Computed values

Calculations on the reaction Si3H8(g) → SiH(SiH3)2* + H* (dissociative adsorption) at neighbouring atoms of two dimers in one row (bare Si and bare Si) on clean Si(001)-(2×1) (2.36 nm² cell) with rev-vdW-DF2//r2SCAN+rVV10 (remark: not checked against measurements) yield an adsorption energy before reaction (negative if bound) of -0.73 eV.